Simulation summary

Within RPBE, zirconium nitride (Fm-3m, #225) (under uniaxial tension along [110], all other stress components relaxed) is found to have a σ_true (tension, ε = 15%) of 34.0 GPa, a σ_true (tension, ε = 17.5%) of 36.7 GPa and a σ_true (tension, ε = 20%) of 38.6 GPa.

A periodically ordered alloy containing 1 Te_Ru per 16 Ru lattice sites in ruthenium (P63/mmc, #194) (Ru15Te (P-6m2), uncharged cell, stretched in the [0001] direction with all other strains free to relax) was studied in DFT (r2SCAN) (remark: run without spin, though a magnetic state lies lower at the highest stress), where its σ_true (tension, ε = 1%) equals 4.72 GPa, its σ_true (tension, ε = 2.5%) equals 11.3 GPa, its σ_true (tension, ε = 5%) equals 20.8 GPa, its σ_true (tension, ε = 7.5%) equals 28.0 GPa, its σ_true (tension, ε = 8.8%) equals 30.5 GPa and its σ_true (tension, ε = 10%) equals 32.6 GPa.

Within DFT (r2SCAN), NbN (Fm-3m) (under a constant hydrostatic pressure of 8 GPa, in tension along [100], other stresses relaxed, stress and strain counted from the hydrostatic state) (remark: in r2SCAN the structure is unstable, or nearly so, even before it's strained) is found to have a σ_true (tension, ε = 1%) of 6.79 GPa, a σ_true (tension, ε = 2.5%) of 15.1 GPa, a σ_true (tension, ε = 5%) of 25.3 GPa, a σ_true (tension, ε = 7.5%) of 31.0 GPa, a σ_true (tension, ε = 10%) of 34.7 GPa and a σ_true (tension, ε = 12.5%) of 36.0 GPa.

zinc selenide (F-43m, #216) (under uniaxial tension along [110], all other stress components relaxed) was studied in DFT (r2SCAN), where its σ_true (tension, ε = 30%) equals 9.70 GPa, its σ_true (tension, ε = 32.5%) equals 9.59 GPa and its σ_true (tension, ε = 35%) equals 9.40 GPa.

Within DFT (r2SCAN), niobium trialuminide (I4/mmm, #139) (D0₂₂, strain along the (001) normal only, in-plane cell frozen) is found to have a σ_true (tension, ε = 1.2%) of 3.41 GPa, a σ_true (tension, ε = 3%) of 8.12 GPa, a σ_true (tension, ε = 6%) of 14.9 GPa, a σ_true (tension, ε = 9%) of 20.5 GPa, a σ_true (tension, ε = 12%) of 24.9 GPa and a σ_true (tension, ε = 15%) of 28.2 GPa.

Within DFT (PBEsol), a periodically ordered alloy containing 1 Ge_In per 8 In lattice sites in indium phosphide (F-43m, #216) (In7GeP8 (F-43m), uncharged cell, stretched in the [111] direction with all other strains free to relax) is found to have a σ_true (tension, ε = 15%) of 11.1 GPa, a σ_true (tension, ε = 17.5%) of 11.7 GPa, a σ_true (tension, ε = 18.5%) of 11.8 GPa, a σ_true (tension, ε = 20%) of 11.6 GPa and a σ_true (tension, ε = 22.5%) of 10.4 GPa.

ruthenium(IV) oxide (P42/mnm, #136) (rutile structure, uniaxial tensile stress along [110]) was studied in RPBE, where its σ_true (tension, ε = 1%) equals 3.79 GPa and its σ_true (tension, ε = 2.5%) equals 8.98 GPa.

ruthenium monosilicide (Pm-3m, #221) (under uniaxial tension along [210], all other stress components relaxed) was studied in DFT (r2SCAN) (remark: past the first instability in r2SCAN), where its σ_true (tension, ε = 7.5%) equals 20.3 GPa, its σ_true (tension, ε = 10%) equals 24.6 GPa, its σ_true (tension, ε = 12.5%) equals 27.2 GPa, its σ_true (tension, ε = 15%) equals 28.5 GPa, its σ_true (tension, ε = 17.5%) equals 29.2 GPa and its σ_true (tension, ε = 20%) equals 29.5 GPa.

gallium(III) oxide (C2/m, #12) (β-gallia structure, lattice parameters b < c < a, monoclinic angle 104°, uniaxially strained normal to the (010) plane, laterally clamped) was studied in RPBE (remark: past the first instability in r2SCAN), where its σ_true (tension, ε = 24%) equals 25.8 GPa.

silica (P41212, #92) (α-cristobalite, uniaxial tension along [110], other stresses relaxed) was studied in DFT (r2SCAN) (remark: the structure may change to another form before the highest stress; past the first instability in r2SCAN), where its σ_true (tension, ε = 52.5%) equals 67.2 GPa and its σ_true (tension, ε = 53.8%) equals 68.0 GPa.

CoAl (Pm-3m) (in uniaxial strain normal to (100), lateral lattice held) was studied in RPBE (remark: past the first instability in r2SCAN), where its σ_true (tension, ε = 48%) equals 33.9 GPa, its σ_true (tension, ε = 51%) equals 34.2 GPa, its σ_true (tension, ε = 54%) equals 34.4 GPa, its σ_true (tension, ε = 57%) equals 34.4 GPa, its σ_true (tension, ε = 60%) equals 34.2 GPa and its σ_true (tension, ε = 63%) equals 33.9 GPa.

Within DFT (PBEsol), Y2O3 (Ia-3) (bixbyite-type structure, in tension along [100], other stresses relaxed) is found to have a σ_true (tension, ε = 15%) of 27.1 GPa and a σ_true (tension, ε = 17.5%) of 31.8 GPa.